Computed values

When a substitutional antimony impurity at the tellurium site (Sb(Te)) (next to 2 Cd and 2 Zn) in Zn2Cd3SeTe4 in No. 22 (1 in 12) is calculated with HSE, the calculated width of the largest electronic gap close to EF is 1.288 eV and the calculated gap between the highest occupied and lowest unoccupied levels is 0.000 eV.

When a substitutional germanium impurity at the silicon site (Ge(Si)) (site 2 of 2) in LuSi2NbO8 in No. 82 (1 in 8) is calculated with DSH, the calculated width of the largest electronic gap close to EF is 5.306 eV and the calculated gap between the highest occupied and lowest unoccupied levels is 5.306 eV.

We ran HSE on As substituting for P in KPO2F2 in Pnma (1 in 4) and found that its calculated width of the largest electronic gap close to EF is 6.431 eV and its calculated gap between the highest occupied and lowest unoccupied levels is 6.431 eV.

We ran HSE on In substituting for Al (site 2 of 3) in Al4CO4 in Cmc21 (1 in 24) and found that its calculated width of the largest electronic gap close to EF is 4.878 eV and its calculated gap between the highest occupied and lowest unoccupied levels is 4.878 eV.